* Nd4O5Te (#164): HSE06 with spin-orbit coupling where it matters, at 300 K (remark: without spin-orbit coupling) conduction-band DOS effective mass from HSE06 1.03 m0
* HfSnO4 (Pnc2), interstitial H: the study of a defect in DD-RSH-CAM (with r²SCAN+rVV10's lattice and size correction) interstitial H donor level below the CBM (DD-RSH-CAM) 0.45 eV, defect acceptor level above the VBM (DD-RSH-CAM) 5.70 eV, DD-RSH-CAM energy separation between the deepest defect level and the nearer of the VBM and CBM 0.45 eV, H⁺ interstitial formation energy for E_F at the top of the valence band (DD-RSH-CAM, chemical potential set by H2 gas) -3.39 eV
* K3Ca12Bi4Se3Br9 (#155): DFT-r2SCAN ΔE_f -1.78 eV/atom
* Li2CuP (#194): rev-vdW-DF2 computed band gap 0.00 eV